DFT results

PET-OMat-S (machine-learned potential) run on In6PSb5 (space group P-4m2) finished: shear modulus (Hill average) = 19.21 GPa, Young's modulus (Hill average) = 49.80 GPa, elastic constant C11 = 70.14 GPa, elastic constant C12 = 20.09 GPa, elastic constant C13 = 31.50 GPa, elastic constant C33 = 59.39 GPa